Relaxed structures from a DFT study of these cases:
- a Si dangling bond (backed by two Si and one O) with added H near the interface of Al2O3/SiO2 on Si(001)
- a Si dangling bond (backed by two Si and one O) near the interface of Al2O3/SiO2 on Si(001)

They can include metastable forms and reference structures, such as a clean host or a free molecule. Learned potentials proposed many of the starting structures, and made any amorphous part.

A periodic cell (Al42H5O119Si118, charge +1), relaxed in r2SCAN:
284
Lattice="10.8885 0 0 0 10.8885 0 -0.3053 0.1939 35.7492" pbc="T T T"
Si 7.087 7.103 0.059
Si 1.06 6.589 0.251
Si 6.611 1.159 0.406
Si 9.245 9.404 0.371
Si 3.604 3.577 0.508
Si 9.833 4.292 0.503
Si 4.308 9.963 0.537
Si 1.994 1.817 0.602
Si 5.473 8.174 1.502
Si 2.692 5.461 1.577
Si 8.168 5.546 1.573
Si 0.003 8.234 1.605
Si 5.446 2.748 1.706
Si 0.15 2.752 1.747
Si 8.145 0.026 1.758
Si 2.871 0.169 2
Si 4.109 6.831 2.903
Si 9.581 1.403 3.018
Si 6.832 4.173 2.968
Si 9.534 6.878 3.011
Si 6.775 9.515 3.036
Si 1.374 9.574 3.025
Si 1.413 4.179 3.11
Si 4.237 1.486 3.29
Si 8.21 2.796 4.344
Si 5.462 5.512 4.347
Si 2.767 8.191 4.33
Si 0.022 0.045 4.396
Si -0.004 5.511 4.408
Si 8.169 8.209 4.386
Si 2.791 2.866 4.49
Si 5.532 10.887 4.501
Si 1.381 1.451 5.735
Si 1.411 6.857 5.732
Si 6.821 6.852 5.749
Si 9.517 9.594 5.736
Si 6.901 1.418 5.766
Si 9.543 4.134 5.768
Si 4.149 4.199 5.818
Si 4.105 9.531 5.771
Si -0.019 8.189 7.044
Si 2.783 0.106 7.061
Si 0.036 2.782 7.138
Si 5.518 2.776 7.109
Si 8.184 5.5 7.121
Si 5.487 8.207 7.15
Si 8.223 0.066 7.153
Si 2.745 5.523 7.157
Si 1.182 9.786 8.242
Si 4.146 1.421 8.474
Si 9.573 1.422 8.511
Si 1.408 4.138 8.517
Si 6.851 4.129 8.489
Si 4.17 6.805 8.514
Si 9.567 6.853 8.491
Si 6.864 9.573 8.507
H 2.087 8.828 9.12
Si 8.219 2.801 9.828
Si 5.471 10.917 9.841
Si 2.818 2.787 9.852
Si 5.49 5.442 9.886
Si 0.045 5.511 9.875
Si 8.235 8.209 9.877
Si 0.019 10.939 9.887
Si 2.98 7.992 10.13
Si 6.839 1.432 11.129
Si 1.489 1.365 11.153
Si 9.568 4.14 11.216
Si 6.846 6.832 11.204
Si 4.121 4.141 11.306
Si 9.637 9.508 11.279
Si 4.172 9.584 11.324
Si 1.38 6.818 11.355
Si 8.228 0.093 12.429
Si 0.135 2.746 12.433
Si 5.539 2.749 12.575
Si 8.17 5.483 12.586
Si 5.513 8.141 12.634
Si 2.745 10.92 12.637
Si 2.748 5.49 12.735
Si 0.097 8.191 12.795
Si 9.621 1.444 13.727
Si 6.902 9.641 13.781
Si 4.147 1.416 13.902
Si 1.295 4.064 13.974
Si 6.877 4.084 13.998
Si 9.518 6.724 14.05
Si 4.173 6.827 14.13
Si 1.478 9.64 14.192
Si 8.672 3.058 15.124
Si 8.414 8.512 15.12
Si 2.929 2.933 15.205
Si 5.43 10.814 15.151
Si 10.35 4.853 15.26
Si 10.584 10.84 15.255
Si 5.256 5.1 15.383
Si 3.204 8.55 15.448
O 9.646 9.522 15.407
O 4.028 4.059 15.62
O 4.413 9.619 15.607
H 6.065 0.529 16.348
O 8.292 2.209 16.49
O 2.334 2.329 16.592
O 7.721 8.344 16.588
O 10.456 0.678 16.715
H -0.136 5.168 16.657
O 5.792 5.36 16.886
O 2.893 8.181 17.02
Si 9.198 1.335 17.54
O 7.904 6.234 18.038
Si 8.098 7.819 18.052
Si 2.576 2.358 18.187
O 3.854 10.391 18.235
Si 6.531 5.413 18.318
O 8.337 0.265 18.366
Si 3.245 8.901 18.432
O 4.15 1.993 18.55
O 9.823 2.444 18.534
O 9.594 8.059 18.62
O 2.299 3.822 18.841
O 1.623 1.268 18.891
O 6.962 4.003 18.977
O 7.089 8.648 19.127
O 1.835 9.047 19.236
Si 4.34 0.584 19.324
O 5.728 6.151 19.46
O 4.193 8.21 19.483
Al 7.614 10.345 19.714
O 5.848 0.225 19.897
Si 9.957 2.717 20.1
Al 5.736 7.751 20.053
O 0.107 3.919 20.299
Si 9.693 8.006 20.254
Si 1.726 4.033 20.353
Al 1.54 1.008 20.594
Si 7.073 3.784 20.583
O 9.188 9.533 20.626
O 3.49 0.674 20.752
O 10.553 1.326 20.838
O 8.54 3.073 20.773
Si 1.564 8.769 20.78
O 2.186 5.42 20.942
O 8.919 6.783 20.877
O 0.276 7.854 20.865
O 5.9 2.799 21.039
O 2.161 2.662 21.236
O 7.814 0.455 21.307
Al 6.252 1.166 21.433
O 1.368 10.258 21.502
O 7.166 5.027 21.649
O 6.045 8.13 21.701
Al 9.502 10.958 21.664
O 2.556 8.154 21.923
Al 3.556 1.916 22.24
Al 8.822 5.611 22.15
Al 2.885 6.387 22.169
O 4.51 5.83 22.512
O 5.149 1.142 22.797
O 9.884 4.504 22.879
Al 6.289 5.905 23.086
Al 2.354 9.921 23.066
Al 5.579 8.643 23.246
O 10.019 10.845 23.267
O 2.587 0.818 23.371
O 3.358 3.154 23.549
O 8.083 6.41 23.556
O 4.046 9.536 23.573
O 2.347 5.822 23.771
Al 4.011 4.757 23.932
O 5.883 4.503 24.078
O 6.416 10 24.098
O 0.506 2.455 24.247
Al 4.952 11.005 24.195
O 5.832 7.271 24.276
Al 10.122 3.731 24.373
Al 10.194 1.143 24.491
Al 2.207 2.18 24.526
O -0.135 7.515 24.455
O 1.67 9.41 24.617
Al 1.05 6.269 24.836
Al 9.025 7.189 24.798
O 8.963 2.349 24.894
O 8.852 8.929 25.03
Al -0.127 9.256 25.227
O -0.049 4.956 25.419
Al 7.346 9.612 25.546
O -0.1 0.147 25.74
O 4.098 4.705 25.709
Al 3.16 9.375 25.661
Al 5.931 4.232 25.816
O 4.17 10.946 25.769
O 3.772 7.747 25.907
O 5.787 2.293 25.971
Al 5.419 7.194 26.004
Al 7.643 2.116 26.212
O 2.673 2.172 26.231
O 7.718 0.226 26.316
O 7.614 3.915 26.382
O 1.5 6.544 26.527
O 8.873 6.735 26.524
O 6.251 8.663 26.626
O 6.297 5.844 26.715
Al 4.335 1.701 26.835
O -0.135 9.052 27.045
Al 0.289 5.339 27.207
Al 3.332 4.686 27.257
Al 7.991 5.375 27.319
O 2.515 9.2 27.32
Al 2.643 7.436 27.536
Al 0.188 10.97 27.477
O 1.654 4.212 27.577
O -0.053 2.057 27.704
Al 9.617 7.918 27.741
O 9.662 4.508 27.82
Al 1.667 2.401 27.888
O 8.107 1.901 27.964
O 4.205 3.312 27.996
O 3.911 6.192 27.966
O 1.78 0.566 28.08
Al 8.131 10.96 28.066
O 8.197 8.883 28.249
O 4.379 0.702 28.421
Al 9.472 2.853 28.425
Al 6.416 8.744 28.434
O 10.59 6.609 28.505
Al 3.056 10.345 28.491
O 9.783 10.838 28.715
O 4.655 9.019 28.887
O 6.686 10.702 29.011
O 8.093 5.744 29.333
O 6.041 7.112 29.42
O 2.325 7.235 29.409
Si 5.489 0.692 29.721
O 2.281 2.712 29.701
Al 9.907 5.281 29.666
Al 4.138 6.711 29.689
Al 4.06 3.255 29.767
O 9.364 3.535 30.049
O 5.383 2.2 30.237
O 0.81 4.821 30.242
O 2.853 9.877 30.202
O 4.103 5.001 30.445
Si 9.953 10.742 30.361
Si 7.118 6.457 30.458
Si 4.335 9.226 30.519
O 0.568 0.183 30.678
Al 1.225 6.681 30.708
O 9.696 9.198 30.708
O 8.929 0.901 30.951
Si 1.387 3.424 30.951
O 10.26 6.619 31.008
O 5.162 10.545 30.956
O 4.353 7.802 31.181
O 7.855 7.63 31.288
Al 9.435 2.491 31.471
Al 1.713 10.137 31.491
Si 9.406 7.894 31.579
O 6.584 5.574 31.719
O 0.263 2.663 31.755
O 1.196 8.467 31.944
O 2.685 3.616 31.969
Si 3.367 5.089 31.994
O 2.232 6.168 32.023
O 8.298 2.905 32.652
O 2.582 10.965 32.715
O 4.454 5.329 33.134
O 9.823 8.053 33.14
Si 6.043 5.556 33.279
Si 0.509 8.386 33.443
O 0.618 9.896 34.014
Si 7.734 3.132 34.092
O 6.617 4.297 34.078
Si 1.983 10.792 34.175
O 6.325 6.81 34.295
O 1.154 7.373 34.522
O 7.021 1.852 34.787
H 3.642 3.98 34.835
O 1.55 1.296 34.873
O 8.957 3.604 35.036
H 9.442 10.354 34.962
O 2.99 9.855 35.051
O 7.874 8.476 35.553
O 5.156 0.278 35.705
O 10.549 5.617 35.655

A periodic cell (Al42H5O119Si118, net moment 1 μB), relaxed in r2SCAN:
284
Lattice="10.8885 0 0 0 10.8885 0 -0.3053 0.1939 35.7492" pbc="T T T"
Si 7.144 7.079 0.064
Si 1.083 6.559 0.268
Si 6.633 1.126 0.433
Si 9.283 9.375 0.401
Si 3.629 3.534 0.515
Si 9.854 4.267 0.518
Si 4.34 9.925 0.546
Si 2.022 1.769 0.603
Si 5.531 8.143 1.492
Si 2.719 5.421 1.58
Si 8.197 5.52 1.598
Si 0.034 8.201 1.633
Si 0.165 2.689 1.727
Si 5.465 2.714 1.729
Si 8.163 10.875 1.784
Si 2.893 0.123 2.009
Si 4.17 6.793 2.872
Si 9.605 1.364 3.041
Si 6.857 4.141 2.987
Si 9.557 6.856 3.039
Si 1.432 4.107 3.095
Si 1.398 9.534 3.057
Si 6.8 9.477 3.068
Si 4.252 1.443 3.307
Si 2.863 8.16 4.29
Si 8.229 2.766 4.364
Si 0.001 5.426 4.377
Si 5.482 5.478 4.358
Si 8.198 8.18 4.43
Si 0.045 10.9 4.432
Si 2.799 2.811 4.513
Si 5.545 10.855 4.524
Si 1.665 6.586 5.523
Si 1.399 1.4 5.788
Si 6.902 1.406 5.79
Si 4.177 4.145 5.822
Si 9.553 4.104 5.797
Si 6.824 6.827 5.769
Si 4.115 9.513 5.803
Si 9.491 9.622 5.781
H 0.77 7.585 6.419
Si 5.521 2.744 7.122
Si 8.18 5.477 7.134
Si 2.748 10.912 7.13
Si 8.202 0.071 7.186
Si 0.039 2.751 7.162
Si 2.813 5.449 7.179
Si 5.484 8.178 7.168
Si 10.667 8.451 7.375
Si 4.13 1.394 8.475
Si 9.582 1.394 8.544
Si 1.395 4.13 8.53
Si 6.824 4.13 8.504
Si 4.101 6.859 8.541
Si 6.844 9.562 8.529
Si 9.502 6.829 8.557
Si 1.403 9.614 8.559
Si 8.208 2.796 9.834
Si 2.801 2.771 9.86
Si 0.038 5.515 9.895
Si 5.441 5.471 9.879
Si 2.732 8.21 9.898
Si 8.196 8.207 9.925
Si 0.045 10.921 9.916
Si 5.437 10.904 9.861
Si 6.814 1.431 11.128
Si 1.454 1.386 11.192
Si 9.542 4.15 11.222
Si 6.789 6.84 11.228
Si 4.092 4.153 11.3
Si 1.384 6.883 11.307
Si 9.618 9.524 11.3
Si 4.08 9.551 11.276
Si 8.196 0.101 12.441
Si 0.109 2.776 12.454
Si 5.51 2.756 12.565
Si 8.136 5.494 12.586
Si 5.439 8.161 12.615
Si 2.723 10.918 12.64
Si 2.712 5.528 12.704
Si 0.071 8.188 12.792
Si 9.598 1.453 13.732
Si 6.849 9.642 13.769
Si 4.117 1.425 13.899
Si 1.274 4.108 13.976
Si 6.853 4.082 13.989
Si 9.484 6.738 14.051
Si 4.14 6.837 14.125
Si 1.45 9.634 14.201
Si 8.65 3.068 15.124
Si 8.366 8.523 15.112
Si 5.397 10.825 15.149
Si 2.906 2.956 15.194
Si 10.32 4.872 15.264
Si 10.555 10.838 15.252
Si 5.234 5.109 15.36
O 9.583 9.546 15.427
Si 3.185 8.55 15.46
O 4.011 4.07 15.638
O 4.377 9.64 15.631
H 6.04 0.534 16.347
O 8.271 2.221 16.501
O 2.316 2.348 16.592
O 7.68 8.347 16.596
O 10.44 0.679 16.721
H 10.703 5.19 16.669
O 5.793 5.375 16.863
O 2.918 8.167 17.049
Si 9.184 1.343 17.532
O 7.884 6.245 18.072
Si 8.075 7.83 18.05
Si 2.561 2.372 18.179
O 3.846 10.403 18.247
Si 6.505 5.419 18.299
O 8.326 0.28 18.379
Si 3.254 8.906 18.448
O 9.812 2.447 18.536
O 4.135 2.01 18.558
O 9.572 8.076 18.619
O 1.612 1.282 18.895
O 2.281 3.832 18.851
O 6.937 4.011 18.971
O 7.074 8.652 19.154
O 1.833 9.053 19.24
Si 4.328 0.602 19.326
O 5.677 6.149 19.434
O 4.193 8.26 19.545
Al 7.6 10.357 19.713
O 5.836 0.241 19.907
Si 9.936 2.722 20.097
Al 5.731 7.731 20.068
Si 9.678 8.016 20.249
O 0.084 3.924 20.311
Si 1.702 4.04 20.356
Al 1.526 1.022 20.593
Si 7.054 3.799 20.573
O 9.174 9.54 20.634
O 3.479 0.691 20.759
O 10.536 1.335 20.845
O 8.517 3.08 20.771
Si 1.55 8.78 20.779
O 2.151 5.43 20.949
O 8.914 6.79 20.878
O 0.261 7.869 20.862
O 5.882 2.817 21.044
O 2.141 2.673 21.247
O 7.8 0.458 21.323
Al 6.244 1.187 21.433
O 1.358 10.271 21.503
O 7.15 5.045 21.635
O 6.053 8.001 21.749
Al 9.491 10.963 21.666
O 2.526 8.164 21.937
Al 8.802 5.621 22.149
Al 3.547 1.926 22.236
Al 2.854 6.395 22.172
O 4.477 5.834 22.504
O 5.143 1.156 22.799
O 9.859 4.516 22.889
Al 6.262 5.955 23.048
Al 2.345 9.924 23.06
Al 5.569 8.635 23.254
O 10.015 10.846 23.27
O 2.585 0.823 23.377
O 3.353 3.163 23.549
O 8.066 6.435 23.547
O 4.042 9.541 23.549
O 2.33 5.829 23.778
Al 4.007 4.768 23.926
O 5.879 4.538 24.06
O 6.404 9.999 24.096
O 0.5 2.465 24.248
Al 4.937 11.005 24.183
O 5.807 7.274 24.296
Al 10.11 3.739 24.377
Al 10.191 1.151 24.487
Al 2.203 2.19 24.524
O -0.148 7.526 24.454
O 1.664 9.42 24.618
Al 1.035 6.279 24.84
Al 9.01 7.2 24.792
O 8.957 2.35 24.893
O 8.839 8.94 25.033
Al -0.139 9.267 25.221
O -0.059 4.964 25.422
Al 7.33 9.618 25.55
O -0.106 0.158 25.739
O 4.099 4.716 25.705
Al 3.144 9.386 25.672
Al 5.936 4.25 25.795
O 4.164 10.949 25.763
O 3.757 7.761 25.916
O 5.784 2.309 25.968
Al 5.401 7.195 26.02
Al 7.638 2.125 26.21
O 2.67 2.18 26.229
O 7.705 0.233 26.318
O 7.618 3.926 26.368
O 1.487 6.558 26.529
O 8.863 6.743 26.519
O 6.241 8.666 26.633
O 6.292 5.847 26.722
Al 4.333 1.713 26.832
O -0.143 9.06 27.038
Al 0.283 5.347 27.209
Al 3.335 4.693 27.254
Al 7.987 5.381 27.32
O 2.5 9.21 27.329
Al 2.63 7.444 27.542
Al 0.185 10.977 27.474
O 1.653 4.223 27.57
O -0.056 2.066 27.705
Al 9.61 7.925 27.735
O 9.659 4.513 27.821
Al 1.664 2.412 27.884
O 8.107 1.909 27.961
O 4.2 3.319 27.997
O 3.907 6.204 27.962
O 1.776 0.576 28.078
Al 8.13 10.966 28.066
O 8.192 8.894 28.246
O 4.376 0.708 28.415
Al 9.47 2.859 28.431
Al 6.412 8.75 28.439
O 10.579 6.617 28.5
Al 3.049 10.355 28.496
O 9.786 10.842 28.714
O 4.651 9.026 28.89
O 6.683 10.711 29.011
O 8.089 5.749 29.327
O 6.038 7.117 29.424
O 2.319 7.236 29.413
Si 5.484 0.699 29.719
O 2.275 2.72 29.69
Al 9.907 5.29 29.668
Al 4.135 6.72 29.689
Al 4.053 3.264 29.771
O 9.361 3.545 30.054
O 5.378 2.208 30.231
O 0.81 4.83 30.24
O 2.843 9.876 30.199
O 4.107 5.012 30.439
Si 9.954 10.742 30.361
Si 7.115 6.455 30.459
Si 4.327 9.235 30.522
O 0.567 0.172 30.695
Al 1.225 6.702 30.731
O 9.686 9.2 30.704
O 8.931 0.91 30.935
Si 1.39 3.433 30.945
O 10.253 6.62 31.006
O 5.154 10.554 30.952
O 4.344 7.809 31.181
O 7.849 7.632 31.285
Al 9.439 2.494 31.476
Al 1.71 10.117 31.504
Si 9.4 7.896 31.58
O 0.27 2.667 31.747
O 6.595 5.56 31.714
O 2.705 3.61 31.946
O 1.189 8.434 31.927
Si 3.378 5.089 31.996
O 2.23 6.152 32.032
O 8.302 2.873 32.663
O 2.631 10.919 32.704
O 4.464 5.346 33.127
O 9.825 8.054 33.136
Si 6.059 5.534 33.282
Si 0.515 8.362 33.446
O 0.656 9.881 33.977
Si 7.737 3.108 34.104
O 6.587 4.24 34.052
Si 2.036 10.756 34.172
O 6.382 6.774 34.294
O 1.15 7.351 34.524
O 7.055 1.823 34.816
H 3.669 3.926 34.839
O 1.609 1.263 34.857
O 8.953 3.633 35.021
O 3.029 9.809 35.046
H 9.5 10.338 35.006
O 7.94 8.441 35.536
O 5.173 0.257 35.707
O 10.575 5.587 35.665

A periodic cell (Al42H5O119Si118, net moment 1 μB), relaxed in r2SCAN:
284
Lattice="10.8885 0 0 0 10.8885 0 -0.3053 0.1939 35.7492" pbc="T T T"
Si 7.109 7.097 0.078
Si 1.071 6.585 0.258
Si 6.629 1.149 0.415
Si 9.275 9.388 0.374
Si 3.627 3.57 0.515
Si 9.85 4.292 0.514
Si 4.33 9.955 0.548
Si 2.017 1.812 0.612
Si 5.502 8.171 1.517
Si 2.717 5.469 1.561
Si 8.186 5.539 1.593
Si 0.019 8.219 1.626
Si 8.186 0.022 1.745
Si 5.462 2.735 1.718
Si 0.172 2.75 1.753
Si 2.89 0.159 2.006
Si 4.126 6.827 2.907
Si 9.607 1.394 3.027
Si 6.847 4.16 2.983
Si 9.549 6.866 3.036
Si 6.839 9.505 3.032
Si 1.394 9.564 3.038
Si 1.437 4.199 3.099
Si 4.254 1.471 3.305
Si 2.778 8.173 4.343
Si 0.035 0.026 4.412
Si 8.231 2.781 4.356
Si 0.015 5.501 4.42
Si 5.473 5.504 4.355
Si 8.204 8.203 4.42
Si 2.804 2.871 4.479
Si 5.583 10.874 4.479
Si 1.382 1.473 5.712
Si 4.17 9.513 5.731
Si 6.924 1.403 5.78
Si 9.557 4.119 5.784
Si 4.162 4.186 5.826
Si 1.421 6.84 5.756
Si 6.828 6.843 5.763
Si 9.563 9.573 5.788
Si 3.052 0.335 6.809
Si 5.556 2.787 7.116
Si 8.188 5.485 7.126
Si 0.011 8.156 7.106
Si 8.232 0.041 7.169
Si 0.038 2.756 7.157
Si 2.759 5.504 7.164
Si 5.477 8.178 7.166
H 2.146 10.281 7.875
Si 9.591 1.375 8.529
Si 4.203 1.457 8.483
Si 1.404 4.124 8.527
Si 6.854 4.142 8.506
Si 4.1 6.843 8.541
Si 9.558 6.821 8.499
Si 6.852 9.553 8.517
Si 1.205 9.331 8.717
Si 8.216 2.772 9.83
Si 2.801 2.756 9.86
Si 0.035 5.49 9.895
Si 5.447 5.457 9.877
Si 8.222 8.188 9.887
Si -0.004 10.877 9.936
Si 5.44 10.885 9.854
Si 2.743 8.13 9.968
Si 6.816 1.407 11.124
Si 1.468 1.33 11.168
Si 9.554 4.114 11.223
Si 6.817 6.818 11.206
Si 4.095 4.134 11.304
Si 1.379 6.818 11.347
Si 4.089 9.531 11.281
Si 9.588 9.495 11.324
Si 0.118 2.722 12.442
Si 8.176 0.076 12.46
Si 5.512 2.732 12.558
Si 8.145 5.465 12.583
Si 5.461 8.133 12.607
Si 2.728 10.886 12.648
Si 2.714 5.48 12.736
Si 0.069 8.157 12.803
Si 9.599 1.419 13.733
Si 6.842 9.616 13.789
Si 4.123 1.404 13.896
Si 1.275 4.049 13.982
Si 6.854 4.054 13.982
Si 9.483 6.708 14.061
Si 4.153 6.813 14.126
Si 1.45 9.6 14.211
Si 8.65 3.039 15.119
Si 8.364 8.496 15.125
Si 2.914 2.924 15.201
Si 5.394 10.806 15.156
Si 10.322 4.834 15.26
Si 10.554 10.809 15.259
Si 5.241 5.08 15.357
O 9.586 9.513 15.435
Si 3.192 8.521 15.472
O 4.014 4.046 15.644
O 4.361 9.633 15.639
H 6.035 0.519 16.352
O 8.271 2.197 16.499
O 2.329 2.313 16.599
O 7.673 8.334 16.608
O 10.436 0.654 16.726
H 10.714 5.14 16.665
O 5.815 5.347 16.853
O 2.945 8.134 17.066
Si 9.181 1.322 17.535
O 7.89 6.233 18.08
Si 8.073 7.819 18.062
Si 2.568 2.353 18.187
Si 6.512 5.401 18.296
O 3.852 10.383 18.26
O 8.319 0.263 18.383
O 9.808 2.428 18.537
Si 3.266 8.885 18.463
O 4.141 1.992 18.569
O 9.572 8.072 18.623
O 2.286 3.816 18.848
O 1.616 1.266 18.903
O 6.945 3.998 18.972
O 7.074 8.635 19.172
O 1.838 9.028 19.243
Si 4.331 0.584 19.339
O 5.669 6.134 19.419
O 4.201 8.254 19.576
Al 7.6 10.345 19.724
O 5.838 0.226 19.923
Si 9.936 2.71 20.097
Al 5.737 7.702 20.083
O 0.085 3.913 20.303
Si 9.677 8.011 20.253
Si 1.702 4.032 20.352
Al 1.528 1.015 20.602
Si 7.058 3.791 20.575
O 9.174 9.534 20.641
O 3.481 0.681 20.769
O 8.52 3.069 20.776
Si 1.549 8.769 20.783
O 10.538 1.327 20.85
O 2.144 5.425 20.942
O 8.909 6.785 20.877
O 0.258 7.862 20.868
O 5.884 2.81 21.044
O 2.144 2.669 21.247
O 7.802 0.451 21.333
Al 6.249 1.183 21.442
O 1.358 10.262 21.502
O 7.149 5.041 21.631
Al 9.494 10.956 21.672
O 6.062 7.936 21.774
O 2.52 8.153 21.944
Al 3.549 1.925 22.24
Al 8.796 5.622 22.154
Al 2.843 6.385 22.172
O 4.466 5.825 22.496
O 5.147 1.16 22.806
O 9.858 4.519 22.889
Al 6.252 5.971 23.033
Al 2.345 9.923 23.061
Al 5.565 8.624 23.258
O 10.024 10.84 23.276
O 2.581 0.824 23.376
O 8.062 6.442 23.547
O 4.045 9.545 23.525
O 3.354 3.163 23.551
O 2.323 5.826 23.78
Al 4.009 4.768 23.925
O 5.879 4.547 24.053
O 6.403 9.99 24.093
O 0.5 2.471 24.247
Al 4.936 10.998 24.18
O 5.79 7.268 24.305
Al 10.108 3.744 24.378
Al 10.193 1.155 24.485
Al 2.202 2.192 24.524
O -0.151 7.533 24.454
O 1.665 9.425 24.621
Al 1.031 6.285 24.84
Al 9.007 7.206 24.792
O 8.956 2.351 24.886
O 8.836 8.946 25.035
Al -0.143 9.275 25.22
O -0.064 4.97 25.423
Al 7.326 9.619 25.553
O -0.104 0.166 25.74
O 4.101 4.727 25.704
Al 3.134 9.397 25.686
Al 5.94 4.259 25.787
O 4.163 10.951 25.759
O 3.749 7.773 25.921
O 5.783 2.321 25.97
Al 5.389 7.194 26.03
Al 7.637 2.133 26.205
O 2.67 2.186 26.228
O 7.697 0.239 26.315
O 7.625 3.936 26.354
O 1.481 6.568 26.529
O 8.86 6.752 26.52
O 6.235 8.668 26.635
O 6.291 5.849 26.727
Al 4.333 1.723 26.833
O -0.147 9.07 27.039
Al 0.28 5.356 27.209
Al 3.336 4.703 27.253
Al 7.987 5.387 27.317
O 2.493 9.219 27.341
Al 2.622 7.453 27.547
Al 0.184 10.988 27.475
O 1.653 4.234 27.567
O -0.056 2.078 27.698
Al 9.607 7.935 27.735
O 9.655 4.522 27.821
Al 1.664 2.423 27.883
O 8.105 1.919 27.955
O 4.195 3.327 27.998
O 3.907 6.216 27.96
O 1.774 0.587 28.08
Al 8.126 10.975 28.062
O 8.189 8.908 28.242
O 4.375 0.717 28.415
Al 9.47 2.868 28.428
Al 6.409 8.76 28.439
O 10.576 6.627 28.501
Al 3.045 10.367 28.504
O 9.782 10.861 28.713
O 4.648 9.037 28.893
O 6.682 10.723 29.011
O 8.088 5.758 29.333
O 6.037 7.129 29.422
O 2.318 7.245 29.415
Si 5.483 0.71 29.72
O 2.271 2.73 29.689
Al 9.905 5.3 29.671
Al 4.135 6.731 29.689
Al 4.049 3.274 29.773
O 9.364 3.55 30.051
O 5.374 2.218 30.232
O 0.808 4.842 30.242
O 2.844 9.892 30.209
O 4.105 5.023 30.438
Si 9.954 10.756 30.36
Si 7.113 6.47 30.461
Si 4.328 9.246 30.526
O 0.568 0.188 30.689
Al 1.225 6.716 30.735
O 9.692 9.209 30.69
O 8.931 0.918 30.946
Si 1.387 3.444 30.945
O 10.253 6.633 31.009
O 5.157 10.565 30.954
O 4.346 7.819 31.183
O 7.849 7.653 31.279
Al 9.438 2.506 31.477
Al 1.71 10.143 31.511
Si 9.4 7.913 31.575
O 6.591 5.586 31.721
O 0.269 2.679 31.751
O 2.704 3.621 31.943
O 1.191 8.456 31.927
Si 3.376 5.1 31.996
O 2.231 6.165 32.034
O 8.304 2.91 32.658
O 2.623 10.962 32.709
O 4.463 5.345 33.128
O 9.82 8.082 33.13
Si 6.053 5.56 33.289
Si 0.51 8.393 33.441
O 0.649 9.915 33.964
Si 7.739 3.131 34.102
O 6.608 4.283 34.066
Si 2.023 10.795 34.175
O 6.347 6.805 34.303
O 1.143 7.384 34.519
O 7.033 1.846 34.788
H 3.662 3.953 34.837
O 1.586 1.296 34.87
O 8.958 3.622 35.035
O 3.014 9.845 35.049
H 9.488 10.311 34.954
O 7.899 8.465 35.549
O 10.564 5.612 35.645
O 5.174 0.269 35.702
